DFT results

1. rhombohedral ScAuS2 (#160): PBEsol+U (remark: doubtful) mean clamped-ion dielectric constant 11.96, long-wavelength refractive index n∞ averaged over polarisation directions 3.458
2. rhombohedral CdB2SiO6 (#148): DFT (LDA) mean clamped-ion dielectric constant 3.509, long-wavelength refractive index n∞ averaged over polarisation directions 1.873, ne − no -0.095
3. monoclinic Li2LaYSe4 (#10): r²SCAN+D3(BJ) mean clamped-ion dielectric constant 5.991, long-wavelength refractive index n∞ averaged over polarisation directions 2.448
4. monoclinic HfTi2O6 (#5): r²SCAN+D3(BJ)-ATM mean clamped-ion dielectric constant 4.921, long-wavelength refractive index n∞ averaged over polarisation directions 2.218
5. triclinic Y4Se5S (#2): DFT-PBEsol mean clamped-ion dielectric constant 7.788, long-wavelength refractive index n∞ averaged over polarisation directions 2.791
6. triclinic AgAlGeSe3S (#1): DFT-r2SCAN mean clamped-ion dielectric constant 6.623, long-wavelength refractive index n∞ averaged over polarisation directions 2.574
7. tetragonal BeCu2Br4 (#121): PBEsol+D3(BJ) mean clamped-ion dielectric constant 4.415, long-wavelength refractive index n∞ averaged over polarisation directions 2.101, ne − no -0.016
8. Ag2HSeI (P21/m): DFT-r2SCAN (remark: doubtful) mean clamped-ion dielectric constant 5.375, long-wavelength refractive index n∞ averaged over polarisation directions 2.318
9. monoclinic SnPb3F4Br4 (#8): SOGGA mean clamped-ion dielectric constant 5.149, long-wavelength refractive index n∞ averaged over polarisation directions 2.269
10. SrCa3Cl4Br4 (Cm): DFT-PBEsol mean clamped-ion dielectric constant 3.256, long-wavelength refractive index n∞ averaged over polarisation directions 1.804
11. KNa2Sc3Se6 (Cm): DFT-r2SCAN mean clamped-ion dielectric constant 6.067, long-wavelength refractive index n∞ averaged over polarisation directions 2.463
12. monoclinic CaSnO3 (#12): AK13 mean clamped-ion dielectric constant 3.340, long-wavelength refractive index n∞ averaged over polarisation directions 1.828